Calculated properties

## NaMg(SO4)2 (space group P-3m1)
r²SCAN results
S–O nearest-neighbor distance: 1.47 Å
Mg–O nearest-neighbor distance: 2.03 Å
Na–O nearest-neighbor distance: 2.58 Å

## C3H4Cl2N4O4 (space group Cc)
r²SCAN+rVV10 results
H–N nearest-neighbor distance: 1.02 Å
C–H nearest-neighbor distance: 1.09 Å
O–N nearest-neighbor distance: 1.20 Å
C–N nearest-neighbor distance: 1.31 Å
shortest C–C bond length: 1.51 Å
C–Cl nearest-neighbor distance: 1.72 Å

## BaCaPCl (space group R3m)
r²SCAN+rVV10 results
Ca–P nearest-neighbor distance: 2.87 Å
Ba–P nearest-neighbor distance: 3.10 Å
Ca–Cl nearest-neighbor distance: 3.14 Å

## C18H13BF2N2O3 (space group P-1)
r²SCAN+rVV10 results
C–H nearest-neighbor distance: 1.08 Å
C–O nearest-neighbor distance: 1.22 Å
C–N nearest-neighbor distance: 1.36 Å
shortest C–C bond length: 1.38 Å
B–F nearest-neighbor distance: 1.39 Å

## Sr3Al4 (space group Cmcm)
r²SCAN results
shortest Al–Al bond length: 2.74 Å
Sr–Al nearest-neighbor distance: 3.33 Å

## Na2UTeO7 (space group Ama2)
r²SCAN results
U–O nearest-neighbor distance: 1.84 Å
Te–O nearest-neighbor distance: 1.90 Å
Na–O nearest-neighbor distance: 2.33 Å

## C44H24N4 (space group P-1)
r²SCAN+rVV10 results
C–H nearest-neighbor distance: 1.08 Å
C–N nearest-neighbor distance: 1.16 Å
shortest C–C bond length: 1.36 Å

## LuAl (space group Pbcm)
r²SCAN results
shortest Al–Al bond length: 2.69 Å
Lu–Al nearest-neighbor distance: 2.97 Å